PBEsol run on FeZr3 (P4/mmm, tetragonal) finished: longitudinal speed of sound in a polycrystal = 4.779 km/s, transverse speed of sound in a polycrystal = 2.352 km/s, elastic Debye temperature = 296.5 K